formula	symmetry	system	theory	result
ScRbO2(110) surface	I-42d	thickness t = 6.3 Å	HSE06	computed E_gap 3.82 eV
YGaSe2	R-3m	(11-20) surface, 10.1 Å film	BEEF-vdW	ionisation energy 4.26 eV